Relaxed structures from a DFT study of the aqueous equilibrium [Rh(H2O)6]³⁺ + SO4²⁻ ⇌ [Rh(SO4)(H2O)5]⁺ + H2O; ligand, in any protonation state: sulfate

They can include metastable forms and fragments. Learned potentials proposed many of the starting structures.

A dissolved species (10 H, 9 O, 1 Rh and 1 S atoms, charge +1, singlet), relaxed in B3LYP-D4 in a continuum of water:
21
pbc="F F F"
Rh -0.245 0.135 -0.416
O 0.538 0.322 2.902
S 1.008 -0.914 2.236
O 0.02 -1.198 1.067
O 2.34 -0.699 1.628
O 0.957 -2.078 3.099
O 1.761 0.419 -0.649
O -0.334 1.708 0.879
O -0.578 1.468 -1.973
O -2.271 -0.124 -0.203
O -0.161 -1.447 -1.721
H 2.202 0.005 0.158
H 2.108 -0.046 -1.432
H 0.259 2.434 0.613
H -0.008 1.374 1.772
H -1.467 1.388 -2.365
H 0.047 1.356 -2.712
H -2.701 0.641 0.223
H -2.476 -0.89 0.366
H -0.986 -1.566 -2.226
H -0.015 -2.286 -1.246

A dissolved species (10 H, 9 O, 1 Rh and 1 S atoms, charge +1, singlet), relaxed in B3LYP-D4 in a continuum of water:
21
pbc="F F F"
Rh -0.186 0.235 0.383
O -0.381 -0.924 -1.25
S 0.831 -1.206 -2.185
O 0.332 -2.055 -3.249
O 1.313 0.109 -2.667
O 1.868 -1.862 -1.357
O -1.152 -1.236 1.443
O -0.167 1.418 2.089
O 1.601 -0.602 0.901
O 0.851 1.668 -0.635
O -1.937 1.149 -0.179
H -2.017 -0.954 1.794
H -1.334 -2.013 0.882
H 0.478 2.147 2.031
H 0.072 0.92 2.893
H 1.518 -1.167 1.691
H 1.876 -1.201 0.138
H 1.112 1.256 -1.516
H 0.291 2.439 -0.841
H -2.376 0.671 -0.908
H -2.594 1.208 0.54

A dissolved species (10 H, 9 O, 1 Rh and 1 S atoms, charge +1, singlet), relaxed in B3LYP-D4 in a continuum of water:
21
pbc="F F F"
Rh -0.139 -0.439 0.06
O -0.875 1.326 -0.577
S -0.195 2.669 -0.189
O 1.202 2.601 -0.679
O -0.968 3.716 -0.828
O -0.218 2.751 1.289
O 0.158 0.265 1.953
O -2.055 -0.92 0.636
O 1.761 0.082 -0.457
O -0.542 -1.167 -1.815
O 0.544 -2.295 0.692
H 1.057 0.078 2.278
H 0.065 1.269 1.912
H -2.085 -1.388 1.491
H -2.507 -1.5 -0.004
H 2.042 -0.339 -1.289
H 1.749 1.079 -0.622
H 0.117 -1.813 -2.129
H -0.563 -0.457 -2.485
H -0.001 -3.036 0.369
H 1.453 -2.486 0.396

A dissolved species (10 H, 9 O, 1 Rh and 1 S atoms, charge +1, singlet), relaxed in B3LYP-D4 in a continuum of water:
21
pbc="F F F"
Rh 0.182 0.13 0.358
O -0.854 -1.322 -0.581
S -1.474 -1.089 -1.987
O -0.359 -0.731 -2.894
O -2.417 0.046 -1.859
O -2.128 -2.33 -2.353
O 1.553 -1.309 0.872
O 1.269 0.539 -1.316
O 1.244 1.583 1.39
O -0.965 -0.264 2.02
O -1.183 1.557 -0.146
H 1.182 -2.21 0.817
H 2.162 0.151 -1.267
H -1.785 1.158 -0.851
H 1.247 1.439 2.354
H -1.301 0.547 2.446
H -0.766 2.344 -0.54
H 1.898 -1.212 1.779
H 2.181 1.638 1.127
H -0.48 -0.749 2.712
H 0.795 0.084 -2.083

A dissolved species with 12 outer waters (34 H, 21 O, 1 Rh and 1 S atoms, charge +1, singlet), relaxed in B3LYP-D4 in a continuum of water:
57
pbc="F F F"
Rh 0.431 0.283 0.37
O 0.443 0.228 3.853
S 1.438 -0.66 3.198
O 0.865 -1.054 1.829
O 2.708 0.051 2.984
O 1.599 -1.922 3.924
O 2.287 1.121 0.523
O -0.181 1.725 1.685
O 0.006 1.608 -1.149
O -1.435 -0.579 0.201
O 1.106 -1.192 -0.9
H 2.682 0.806 1.373
H 2.92 0.862 -0.237
H -1.136 2.026 1.538
H -0.124 1.348 2.599
H -0.819 1.328 -1.624
H 0.719 1.6 -1.859
H -2.107 -0.38 0.938
H -1.299 -1.568 0.207
H 0.765 -1.082 -1.837
H 0.71 -2.037 -0.578
O -0.556 -3.507 2.956
H 0.271 -3.124 3.322
H -0.623 -4.396 3.337
O -0.58 -3.106 0.223
H -0.54 -3.353 1.181
H -1.014 -3.843 -0.233
O -1.961 -1.256 4.115
H -1.154 -0.696 4.128
H -1.644 -2.114 3.764
O 0.139 -0.847 -3.353
H 0.04 -1.625 -3.923
H -0.768 -0.508 -3.172
O -5.529 -1.493 1.424
H -5.347 -2.343 0.991
H -6.091 -1.016 0.793
O -2.671 2.443 1.39
H -2.904 2.58 0.458
H -3.045 1.558 1.625
O 1.756 1.361 -3.106
H 1.788 2.055 -3.81
H 1.282 0.587 -3.479
O -2.089 0.349 -2.296
H -2.974 0.643 -2.559
H -2.18 -0.102 -1.428
O 3.8 0.562 -1.482
H 3.177 0.865 -2.185
H 4.571 1.176 -1.514
O -3.224 -0.129 2.018
H -4.054 -0.623 1.811
H -2.838 -0.538 2.84
O 5.997 2.242 -1.432
H 6.563 2.198 -2.219
H 5.754 3.179 -1.361
O 1.925 3.349 -4.98
H 1.993 3.025 -5.892
H 1.152 3.936 -4.988
